DFT results

Formula & Space group & System & Method & Remark & Highest phonon wavenumber at q = 0 (without LO–TO splitting) [cm-1] \\
\hline
Zn$_{4}$S$_{3}$Te & R3m & uniaxial strain ∥ [0001]: -1.5% & DFT (PBEsol) & without LO-TO splitting & 339 \\